According to MS-B86bl, the V<sub>O</sub><sup>0</sup> defect in Sc<sub>5</sub>O<sub>2</sub> (space group P-1, No. 2) (28-atom cell, Sc-rich) (remark: doubtful: it includes the strain energy of another functional's geometry) has a defect formation enthalpy ΔH<sub>f</sub> of 0.0 eV.
At the r2SCAN-L level, the As<sub>P</sub><sup>0</sup> defect (site 2 of 7) in In<sub>5</sub>Al<sub>3</sub>P<sub>7</sub>As (space group R3m, No. 160) (64-atom cell, from the pure elements) (remark: doubtful: it includes the strain energy of another functional's geometry) shows a defect formation enthalpy ΔH<sub>f</sub> of 0.2 eV.
According to r2SCAN+rVV10, the V<sub>O</sub><sup>0</sup> defect in LaPbSbO<sub>6</sub> (space group P312, No. 149) (27-atom cell, from the pure elements) (remark: doubtful: it includes the strain energy of another functional's geometry) has a defect formation enthalpy ΔH<sub>f</sub> of 2.8 eV.
According to DFT-r2SCAN, the Si<sub>Ge</sub><sup>0</sup> defect in ordered Si<sub>0.5</sub>Ge<sub>0.5</sub> (space group P4<sub>1</sub>22, No. 91) (64-atom cell, Si-rich) has a defect formation enthalpy ΔH<sub>f</sub> of 0.0 eV.
At the DFT-PBEsol level, the V<sub>Mo</sub><sup>0</sup> defect (site 6 of 7) in ordered W<sub>0.25</sub>Mo<sub>1.75</sub>N (space group Pmm2, No. 25) (24-atom cell, from the pure elements) shows a defect formation enthalpy ΔH<sub>f</sub> of 1.8 eV.
At the DFT-PBEsol level, the Hf<sub>Au</sub><sup>0</sup> defect in Hf<sub>3</sub>IrAu<sub>2</sub>Al<sub>3</sub> (space group P31m, No. 157) (27-atom cell, from the pure elements) shows a defect formation enthalpy ΔH<sub>f</sub> of 3.4 eV.
At the DFT (LDA) level, the V<sub>Se</sub><sup>0</sup> defect in ordered PbS<sub>0.75</sub>Se<sub>0.25</sub> (space group P2/m, No. 10) (32-atom cell, from the pure elements) (remark: doubtful: it includes the strain energy of another functional's geometry) shows a defect formation enthalpy ΔH<sub>f</sub> of 2.4 eV.
According to DFT-PBEsol, a neutral Co interstitial in LaYCo2 (space group Amm2) (28-atom cell, from the pure elements) has a defect formation enthalpy ΔH<sub>f</sub> of 1.3 eV.
At the DFT-HSE06 level, the V<sub>Sb</sub><sup>0</sup> defect in InAl<sub>4</sub>P<sub>4</sub>Sb (space group R3m, No. 160) (40-atom cell, from the pure elements) (remark: doubtful: it includes the strain energy of another functional's geometry) shows a defect formation enthalpy ΔH<sub>f</sub> of 2.8 eV.
According to optPBE-vdW, a neutral O vacancy (2-fold site) in ZnV2O6 (space group Amm2) (36-atom cell, from the pure elements) (remark: doubtful: it includes the strain energy of another functional's geometry) has a defect formation enthalpy ΔH<sub>f</sub> of 4.7 eV.
According to r2SCAN+SOC, the N<sub>C</sub><sup>0</sup> defect (next to 6 Ta) in Ta<sub>4</sub>WC<sub>2</sub>N<sub>3</sub> (space group P3m1, No. 156) (40-atom cell, from the pure elements) has a defect formation enthalpy ΔH<sub>f</sub> of -2.0 eV.
According to PET-OMat-S (machine-learned potential), a neutral Ga monovacancy (V_{Ga}) in triclinic Al₃GaInP₅ (space group P1) (40-atom simulation cell, with respect to the elemental phases) has a defect formation enthalpy ΔH<sub>f</sub> of 4.5 eV.
According to DFT (LDA), the Ni<sub>Al</sub><sup>0</sup> defect (next to 2 Al, 8 Cu and 2 Ti) in TiNiCu<sub>4</sub>Al<sub>2</sub> (space group Pmmm, No. 47) (32-atom cell, from the pure elements) (remark: doubtful: it includes the strain energy of another functional's geometry) has a defect formation enthalpy ΔH<sub>f</sub> of 0.2 eV.
At the DFT-HSE06 level, the Ba<sub>i</sub><sup>0</sup> defect in Ba<sub>2</sub>Pt<sub>6</sub>GaAs (space group R-3m, No. 166) (30-atom cell, from the pure elements) (remark: doubtful: it includes the strain energy of another functional's geometry) shows a defect formation enthalpy ΔH<sub>f</sub> of 1.6 eV.
According to MACE-MPA-0 (machine-learned potential), the Y<sub>In</sub><sup>0</sup> defect (site 3 of 3) in Y<sub>3</sub>Sc<sub>2</sub>In<sub>3</sub>N<sub>8</sub> (space group Cm, No. 8) (32-atom cell, from the pure elements) has a defect formation enthalpy ΔH<sub>f</sub> of -4.0 eV.
At the DFT-PBEsol level, the Al<sub>Sr</sub><sup>0</sup> defect in SrCaAuAl (space group Amm2, No. 38) (24-atom cell, from the pure elements) shows a defect formation enthalpy ΔH<sub>f</sub> of 0.6 eV.
At the vdW-DF2 level, a neutral Zn interstitial in Hg3Zn3S4Se2 (space group Cm) (36-atom cell, from the pure elements) (remark: doubtful: it includes the strain energy of another functional's geometry) shows a defect formation enthalpy ΔH<sub>f</sub> of 1.6 eV.
At the DFT-PBEsol level, the V<sub>Sc</sub><sup>0</sup> defect (next to 1 B and 5 Cl) in Sc<sub>4</sub>BBrCl<sub>4</sub> (space group C2/m, No. 12) (30-atom cell, from the pure elements) shows a defect formation enthalpy ΔH<sub>f</sub> of 2.0 eV.
At the MS-PBEl level, a neutral Sb interstitial in SnSb11 (space group P3m1) (48-atom cell, Sb-rich) (remark: doubtful: it includes the strain energy of another functional's geometry) shows a defect formation enthalpy ΔH<sub>f</sub> of 1.8 eV.
According to DFT-PBEsol, the Pd<sub>Au</sub><sup>0</sup> defect (12-fold site) in La<sub>2</sub>Pd<sub>2</sub>Au<sub>3</sub> (space group C2/m, No. 12) (28-atom cell, from the pure elements) has a defect formation enthalpy ΔH<sub>f</sub> of 0.1 eV.
According to PET-OMAD-S (machine-learned potential), the V<sub>Sc</sub><sup>0</sup> defect (site 2 of 2) in Sc<sub>3</sub>ZrPd<sub>12</sub> (space group P4/mmm, No. 123) (32-atom cell, from the pure elements) has a defect formation enthalpy ΔH<sub>f</sub> of 4.9 eV.
At the DFT-HSE06 level, a neutral H interstitial in ThIrSi3 (space group I4mm) (25-atom cell, from the pure elements) (remark: doubtful: it includes the strain energy of another functional's geometry) shows a defect formation enthalpy ΔH<sub>f</sub> of 1.0 eV.
At the DFT-HSE06 level, a neutral O interstitial in RuRh7 (space group Fm-3m) (32-atom cell, Rh-rich) (remark: doubtful: it includes the strain energy of another functional's geometry) shows a defect formation enthalpy ΔH<sub>f</sub> of 0.6 eV.
According to DFT-r2SCAN, a neutral Br-site vacancy in tetragonal BrCl₅Cs₂Ru (space group I4mm) (36-atom simulation cell, with respect to the elemental phases) has a defect formation enthalpy ΔH<sub>f</sub> of 1.5 eV.
At the DFT-HSE06 level, the V<sub>Zn</sub><sup>0</sup> defect in ZnGa<sub>2</sub>S<sub>2</sub>Te<sub>2</sub> (space group P1, No. 1) (35-atom cell, from the pure elements) (remark: doubtful: it includes the strain energy of another functional's geometry) shows a defect formation enthalpy ΔH<sub>f</sub> of 2.6 eV.
At the DFT (LDA) level, a neutral Ag vacancy (4-fold site) in Ag5InF8 (space group I-4) (28-atom cell, from the pure elements) (remark: doubtful: it includes the strain energy of another functional's geometry) shows a defect formation enthalpy ΔH<sub>f</sub> of 0.8 eV.
According to MACE-MPA-0 (machine-learned potential), the O<sub>i</sub><sup>0</sup> defect in Al<sub>7</sub>As<sub>5</sub>Sb<sub>2</sub> (space group I-4m2, No. 119) (28-atom cell, from the pure elements) has a defect formation enthalpy ΔH<sub>f</sub> of -2.4 eV.
At the PET-OMAD-S (machine-learned potential) level, a neutral In vacancy in SrInSn4 (space group Immm) (24-atom cell, from the pure elements) shows a defect formation enthalpy ΔH<sub>f</sub> of 0.3 eV.
According to MS1, the Sr<sub>Ta</sub><sup>0</sup> defect in 6H-Ba<sub>3</sub>SrTa<sub>2</sub>O<sub>9</sub> (30-atom cell, from the pure elements) (remark: doubtful: it includes the strain energy of another functional's geometry) has a defect formation enthalpy ΔH<sub>f</sub> of 9.2 eV.
According to DFT-r2SCAN, neutral vanadium on the Ta site in Ta<sub>2</sub>Nb<sub>2</sub>VN<sub>5</sub> (space group P-6m2, No. 187) (40-atom cell, from the pure elements) has a defect formation enthalpy ΔH<sub>f</sub> of 0.2 eV.
At the r2SCAN+rVV10 level, a neutral Y vacancy in Y3Fe4Si4 (space group I-43m) (33-atom cell, from the pure elements) shows a defect formation enthalpy ΔH<sub>f</sub> of 3.6 eV.
At the DFT-HSE06 level, the Si<sub>Sn</sub><sup>0</sup> defect in ordered Sn<sub>0.25</sub>Si<sub>0.75</sub> (space group Pmmn, No. 59) (32-atom cell, Sn-rich) (remark: doubtful: it includes the strain energy of another functional's geometry) shows a defect formation enthalpy ΔH<sub>f</sub> of -0.3 eV.